When HfZrTiPtS8 (P2/m) is calculated with SCAN, the conduction-band effective mass is 0.63 m_e.
We ran DFT (PBEsol) on MgCd2ZnS4 (P-42m) and found that its conduction-band effective mass is 0.17 m_e.
We ran HSE06 hybrid DFT on K2TeI6 (I4/m) (on the lattice of K2TeAt6) and found that its conduction-band effective mass is 0.62 m_e.
We ran r2SCAN meta-GGA on SrMgO4 (C2) and found that its conduction-band effective mass is 1.48 m_e.
When Nb2O5 (P-1) is calculated with rev-vdW-DF2, the conduction-band effective mass is 1.42 m_e. When Nb2O5 (phase not stated) is measured, the electron mass is 3 m_e (density-of-states).
We ran DFT (PBEsol) on TlScSe2O8 (P-3m1) and found that its conduction-band effective mass is 0.62 m_e.
When Ag4AlGa3Se8 (C2) is calculated with DFT (PBEsol), the conduction-band effective mass is 0.06 m_e.
When InAsS3Se (P1) is calculated with rSCAN, the conduction-band effective mass is 0.91 m_e.
When Al3InP2SbAs (Cm) is calculated with HSE06 hybrid DFT, the conduction-band effective mass is 0.17 m_e.
When Kr (P63/mmc) (at 2 GPa) is calculated with r2SCAN+rVV10, the conduction-band effective mass is 0.39 m_e. When Kr (solid, Fm-3m) at ambient pressure is measured, the electron mass is 0.5 m_e (from Wannier series of methyl iodide impurity, impurity absorption spectra).
We ran r2SCAN meta-GGA on Na4TeO5 (I4) (+1% biaxial strain in (110), no Poisson relaxation) and found that its conduction-band effective mass is 0.50 m_e.
We ran DFT (PBEsol) on Cd2SnSe3S (Cm) (+3.6% uniaxial strain along [001]) and found that its conduction-band effective mass is 0.14 m_e.
We ran HSE06+D3(BJ) on LiH4PCO3 (P21/c) (ε_[010] = -2.4%, uniaxial) and found that its conduction-band effective mass is 0.61 m_e.
We ran mBJ on Sr2PI (R-3m) (using the Sr2AsI cell parameters) and found that its conduction-band effective mass is 0.55 m_e.
When an ultrathin sheet of Pb2SeTe is calculated with rMS-RPBEl (remark: doubtful), the conduction-band effective mass is 0.16 m_e.
We ran DFT (PBEsol) on Al6N5As (R3) (-0.5% biaxial strain in the (0001) plane) and found that its conduction-band effective mass is 0.24 m_e.
We ran HLE17 on C16H22N2O4S (P1) (at 4 GPa) and found that its conduction-band effective mass is 0.99 m_e.
When CaZrN2O8 (P-3) is calculated with DFT-LDA (remark: doubtful), the conduction-band effective mass is 4.74 m_e.
When V2MgS4 (Pnnm) is calculated with SOGGA (remark: doubtful), the conduction-band effective mass is 0.82 m_e.
When CAsF5N2OSe2 (P21/c) (using the CAsF5N2OS2 cell parameters) is calculated with r2SCAN+D3(BJ), the conduction-band effective mass is 3.65 m_e.
We ran DFT-LDA on MnCdS2 (Cm) (+1% (100) biaxial strain) and found that its conduction-band effective mass is 1.26 m_e.
We ran rVV10 on C10H6Te2 (P-1) and found that its conduction-band effective mass is 1.60 m_e.
When C16H4F6P2Se2 (P-1) is calculated with r2SCAN+D3(BJ), the conduction-band effective mass is 4.00 m_e.
We ran r2SCAN meta-GGA on Pb2NaRbSb2 (P3m1) and found that its conduction-band effective mass is 0.24 m_e.